Within HSE06 with spin–orbit coupling, Cu2CdSnSe2S2 in Fmm2 is found to have an intrinsic Seebeck coefficient at 600 K with DOS scattering of -691 μV/K and an intrinsic Seebeck coefficient at 900 K with DOS scattering of -452 μV/K.

Cr2Te3 in R-3 was studied in r2SCAN with spin–orbit coupling, where its Te orbital moment for magnetization along the c axis equals 0.027 Bohr magnetons and its Te orbital moment for magnetization along the a axis equals 0.027 Bohr magnetons.

Within r2SCAN with spin–orbit coupling, CoPt2 in Immm is found to have a magnetocrystalline anisotropy energy per unit volume of 6.03 MJ/m³, a magnetocrystalline anisotropy energy of 1.6 meV per magnetic atom, an anisotropy field of 20 T, a magnetic hardness parameter √(K/(μ₀M_s²)) of 3.59 and an upper bound on (BH)_max of 117 kJ/m³.

Cs2K2Au2O in C2/m was studied in DFT-r2SCAN, where its zz component of the Au electric-field-gradient tensor in its principal axis system equals 1.25 ×10²¹ V/m², its Au-site field-gradient asymmetry parameter equals 0.97, its Au quadrupolar coupling constant C_Q (absolute value) equals 16.5 MHz and its position of the highest-frequency peak in the gold NQR spectrum equals 9.45 MHz.

Within r2SCAN+rVV10, amorphous SiC0.136 (density 2.257 g/cm³) (remark: a learned potential made the glass) is found to have a mean coordination number of 3.930.

K4Ru2OBr10 in I4/mmm was studied in r2SCAN+rVV10 shifted to the HSE06 gap, where its index of refraction at 589 nm equals 3.65.

Ag3SbSe2S2 in C2 was studied in GW (G₀W₀@r2SCAN), where its calculated electronic band gap equals 1.14 eV.

Within DFT-r2SCAN, clinohedrite (CaZnSiO4·H2O) (at 600 K) is found to have a four-phonon scattering as a percentage of all scattering of heat-carrying phonons of 8 and a tunnelling contribution as a percentage of thermal conductivity of 26.